Simulation summary

tetragonal MgMoPt₆ (P4/mmm, tetragonal), Mg-site Cd (CdMg), 1 in 4 / r2SCAN+SOC / density of states within about 0.4 eV of the Fermi level 0.652 states/eV per atom